When 1T-HfS₂ (under 4 GPa) is calculated with GAM, the calculated min. direct gap is 1.895 eV.
When CsYSnCl₆ in P312, trigonal (-1.5% equibiaxial strain in (0001)) is calculated with GGA-PBEsol (remark: without LO-TO splitting), the top zone-centre optical mode is 253 cm^-1.
When ZnBeSe₂ in I4̄2d, tetragonal (under +1.5% shear between [110] and [001]) is calculated with HSE, the calculated min. direct gap is 3.564 eV.
We ran r²SCAN on Pt₄Zn₆LiAu in I4/mmm, tetragonal and found that its wavenumber of the lowest-lying optical phonon at the Brillouin zone centre (negative if imaginary) is 60.19 cm^-1.